{"formula": "luzonite-type AlGa3As4", "case": "substitutional Re impurity at the Al site, alloy with ordered site occupancies", "xc": "HSE06 hybrid DFT", "remark": "a charge may not be stable", "lowest stable defect charge state [e]": -1}
{"formula": "non-crystalline In–Ga–Zn oxide with [In]:[Ga]:[Zn] = 1:3:6", "case": "O atom (bonded to 1 In and 3 Zn; 2.95 Å from the defect) at interstitial H (charge -1; as a hydroxyl; nearest metals Zn at 2.6 Å, Zn at 2.6 Å, Zn at 2.6 Å, Ga at 2.6 Å and Zn at 2.8 Å)", "xc": "LAK on r²SCAN geometries", "remark": "such values missed their lab check; a learned potential made the glass; it may ionize in a larger cell; metals trap two of the electrons, and in HSE06 such forms are almost never as stable as charge +1; includes a lasting rearrangement of the glass", "¹⁷O quadrupolar coupling constant C_Q [MHz]": 2.14}
{"formula": "4H-silicon carbide", "case": "substitutional Co impurity at the Si site, 4H polytype, charge +1, on the Si site with 4 C at 1.89 to 1.90 Å, atom: Si with 4 C at 1.87 to 1.91 Å, 3.1 Å from the defect", "xc": "HSE06 ΔSCF on r²SCAN geometries", "remark": "such values missed their lab check; the frozen core may make Si's shifts 10 to 20% too large", "Si 2p core-level shift relative to the same site in the perfect crystal [eV]": 0.40, "Si 2p core-level binding energy shift relative to the average over Si sites in the perfect crystal [eV]": 0.42}
{"formula": "non-crystalline In–Ga–Zn oxide with [In]:[Ga]:[Zn] = 2:1:2", "case": "Ga atom (bonded to 4 O; to 5 O without the defect; 2.07 Å from the defect) at an O vacancy (charge +2; the missing O was bonded to 1 In, 1 Ga and 2 Zn; nearest metals Ga at 2.1 Å, Zn at 2.4 Å, In at 2.6 Å, Zn at 2.8 Å and In at 3.1 Å)", "xc": "LAK on r²SCAN geometries", "remark": "such values missed their lab check; a learned potential made the glass; includes a lasting rearrangement of the glass", "NQCC C_Q for Ga-71 [MHz]": 25.6}
{"formula": "interstitial H near the interface of amorphous Al2O3 on β-Ga2O3(-201)", "case": "4.7 Å into the amorphous Al2O3 from interface 1, bonded to 1 O at charge +1, bonded to 2 Al at charge -1", "xc": "HSE06 hybrid DFT", "remark": "one site in one model; shallow levels aren't counted; its depth differs with its charge", "stable charge across the gap of β-Ga2O3 [e]": 1}
{"formula": "clean (10-10) surface of wurtzite ZnO", "case": "surface Zn atom (bonded to 3 O, and to Cl of the adsorbate; 0.1 Å above the adsorbate-free surface's top heavy atom) beside reacted SiMe3Cl (split into C3H9Si (on O) and Cl (on Zn)), θ = 0.75 nm⁻²", "xc": "PBEsol ΔSCF on r²SCAN+rVV10 geometries", "remark": "its lab check passed, but had no case like this; its calibration, in a metal, may not carry over; other products may be lower", "EB(Zn 2p3/2) (adsorbate-free surface E_vac = 0, calibrated to one experimental line) [eV]": 1026.98}
{"formula": "bare alpha-Al2O3 (0001)", "case": "C atom (bonded to 3 H and Al, and to Al of the surface) of intact adsorbed AlMeCl2, θ = 0.73 nm⁻²", "xc": "HSE06 ΔSCF on r²SCAN+rVV10 geometries", "remark": "not checked against measurements", "core-level C 1s binding-energy shift (relative to C bonded to 3 H and Al in gaseous AlMeCl2) [eV]": -0.84}
{"formula": "hydroxylated anatase TiO2(001) with 4.7 terminal OH/nm²", "case": "reaction O-H* + (O)2Ti(NMe2)2* → (O)3Ti(NMe2)* + HNMe2 (later ligand exchange; following O-H* + Ti(NMe2)4 → O-Ti(NMe2)3* + HNMe2 and then O-H* + O-Ti(NMe2)3* → (O)2Ti(NMe2)2* + HNMe2; the grafted Ti is bonded to two O of the surface), 1.28 nm² supercell", "xc": "rev-vdW-DF2//r²SCAN+rVV10", "remark": "r2SCAN+rVV10 missed its lab check on barriers; a lower path may exist; the proton has already passed before the step; the starting fragment isn't quite the equation's", "Ea from an intermediate [eV]": 0.63}